Calculations on NaScTiSnO6 (space group R3, no. 146) with optB88-vdW (remark: doubtful: it includes the strain energy of another functional's geometry) yield an energy relative to the composition-weighted average of NaScTi2O6 and NaScSn2O6 in their R3 forms of -0.612 meV per atom.